1. C7Si2Ti2W3 (R3m, #160), at a pressure of 1.5 GPa: GGA-PBEsol (remark: doubtful: the average over energy may be far from the value at the Fermi level itself, and can even change the other way) density of states within about 0.4 eV of the Fermi level 0.399 states/eV per atom